PBEsol on r²SCAN geometries predicts that the recoil ejection of F from the surface of p(2×2)-reconstructed Si(100) slab (initially adsorbate-free, tilted dimers) with F added at a surface density of 8.5 nm⁻² (outermost F atom with 1 F-Si bond to the surface, recoil along the outward surface normal, 1.18 nm² cell, 0 K) (remark: the same calculation in r2SCAN missed its lab check on differences between elements' cohesive energies) has a ΔE for removal of neutral F to infinity (all atoms frozen) of 6.08 eV.